Simulation summary

With PBE+D3(BJ), we obtain for a 2D form of monoclinic ordered In₀.₅Ga₀.₅Se [Cm] (1 layer) an E_vac − E_CBM of 4.2 eV.